Calculated properties

| Formula | Symmetry | Case | Theory | Computed bandgap [eV] |
|---|---|---|---|---|
| WMo3O12 | Pm | +1.5% biaxial strain in the (001) plane | HSE06@PBE | 3.18 |